Calculated properties

r2SCAN+rVV10//rev-vdW-DF2 gives cyclo[C(C(C)(CH3))CCC(CH)CHCH] adsorbed on Ru(0001) (remark: the same calculation in rev-vdW-DF2 missed its lab check) a formation energy (against CH4(g) and H2(g)) of 11.18 eV.

optB88-vdW//rev-vdW-DF2 predicts that Si(CH3)2(OC(CH3)(CHC(CH3)(O)))(ads) on Ni(111) (remark: the same calculation in rev-vdW-DF2 missed its lab check) has a formation energy (against CH4(g), H2O(g), SiH4(g) and H2(g)) of 3.04 eV.